Simulation summary

The reaction Ru(tmm)(CO)3 → Ru(tmm)(CO)2* + CO (Ru(tmm)(CO)3 = tricarbonyl(trimethylenemethane)ruthenium) on a-SiO2 surface terminated by 4.1 Si-CH3 nm⁻² (surface cell area 1.45 nm², p = 10 Pa) was studied in transition-state theory on r²SCAN+rVV10 (remark: this method missed its lab check on sticking probabilities; may include the release of crowding strain; one patch of a glass that a learned potential made; the saddle may be that of another motion; the slab may have a lower form), where its Arrhenius activation energy of the reaction from the adsorbed state at 250 °C equals 1.90 eV, its log10 of the prefactor of the reaction from the adsorbed state in s⁻¹ at 250 °C equals 14.8, its base-10 logarithm of the unimolecular rate constant from the adsorbed state in s⁻¹ at 250 °C equals -3.5, its log10 of the backward rate constant (s⁻¹) at 250 °C equals 8.7 and its log10 of the reactive sticking probability at 250 °C equals -16.2.